Simulation summary

[r²SCAN] Au2In2SnSb (R3m): bulk modulus = 73 GPa
[rev-vdW-DF2] AsS2 (P-3m1): bulk modulus = 40 GPa